With r2SCAN with HSE06 band edges, we obtain for a Sr vacancy (V(Sr)) in Sr3WN4 (space group No. 31) (2a site at x = 0, y = 0.14, z = 0, growth conditions giving the lowest defect formation energy) a formation energy with the Fermi level at midgap of 3.17 eV.